First-principles data

1. Cu2InAlSe3S in P1, triclinic: r²SCAN (remark: signs depend on the cell's orientation) d21 0.3 pC/N, d22 0.1 pC/N, d23 -0.5 pC/N, d24 0.2 pC/N, d25 3.4 pC/N, d26 1.0 pC/N
2. Zn2Sn3O8 in P63mc: r²SCAN (remark: signs depend on the cell's orientation) d15 -5.2 pC/N, d31 -0.3 pC/N, d33 -0.8 pC/N
3. Zn3ScAlO6 in R3m, rhombohedral: r²SCAN (remark: signs depend on the cell's orientation) d15 -3.0 pC/N, d22 0.9 pC/N, d31 -0.8 pC/N, d33 1.7 pC/N
4. Bi2O3 in P-42_1c, tetragonal: r²SCAN (remark: signs depend on the cell's orientation) d14 -15.2 pC/N, d36 -7.8 pC/N
5. AgCdAlTe3 in Cm: r2SCAN+rVV10 and r2SCAN (remark: signs depend on the cell's orientation) d31 -0.7 pC/N, d32 1.5 pC/N, d33 -0.7 pC/N, d35 -3.5 pC/N
6. Nb2O5 in P2_12_12_1, orthorhombic: r²SCAN (remark: signs depend on the cell's orientation) d14 15.8 pC/N, d25 18.5 pC/N, d36 29.5 pC/N
7. BaS3 in P-42_1m, tetragonal: r2SCAN+rVV10 and r2SCAN (remark: signs depend on the cell's orientation) d14 -8.3 pC/N, d36 -9.1 pC/N
8. CaLaPTe in R3m, rhombohedral: r2SCAN+rVV10 and r2SCAN (remark: signs depend on the cell's orientation) d15 -3.5 pC/N, d22 1.0 pC/N, d31 -1.3 pC/N, d33 2.5 pC/N